Computed values

We ran HSE06 on a vacant O site near the boundary between a nitrided SiO<sub>2</sub> film and the polar faces of the 4H polytype of SiC (0.6 Å into the amorphous SiO2 from interface 2, the C face, (000-1), of 4H-SiC against nitrided SiO2, at a site bonded to 1 C + 1 Si) (remark: one site in one model; one charge is only metastable; this method missed its lab check) and found that its (0/-2) charge transition level above the VBM of amorphous SiO<sub>2</sub> is 6.68 eV, its trap depth below the conduction band of amorphous SiO<sub>2</sub>, 0/-2 transition is 0.79 eV, its E(-1/-2) − E<sub>V</sub> in terms of the 4H-SiC valence band edge is 3.64 eV, its ε(-1/-2) relative to the conduction band minimum of 4H-SiC, measured downward is -0.51 eV, its (-1/-2) charge transition level above the VBM of amorphous SiO<sub>2</sub> is 5.92 eV and its trap depth below the conduction band of amorphous SiO<sub>2</sub>, -1/-2 transition is 1.56 eV.